Within TPSS, NbPd9Au2 (I4/mmm, tetragonal) is found to have a near-Fermi-level density of states (DOS, window half-width ≈ 0.4 eV) of 0.912 states/eV per atom.
Within r2SCAN meta-GGA, Ru2Ir9Co (P4/mmm) (-1.2% biaxial strain in the (001) plane) is found to have a near-Fermi-level density of states (DOS, window half-width ≈ 0.4 eV) of 0.868 states/eV per atom and an electron spin polarization in an energy window around EF of -4.62 %.
Within r2SCAN+rVV10, Ti2WMoCo8 (P3m1, trigonal) (remark: doubtful) is found to have a near-Fermi-level density of states (DOS, window half-width ≈ 0.4 eV) of 1.086 states/eV per atom, an electron spin polarization in an energy window around EF of -34.84 % and a maximum site-projected spin moment of 1.759 Bohr magnetons.
SrLaCd2Si2 (Pmma, orthorhombic) was studied in PBEsol+D3(BJ), where its near-Fermi-level density of states (DOS, window half-width ≈ 0.4 eV) equals 0.530 states/eV per atom.